Simulation summary

formula; symmetry; system; functional; volume [Å^3/atom]
ZrRuMnAl; F4̄3m; +1.6% [001] uniaxial strain; PET-OMat-S (machine-learned potential); 15.3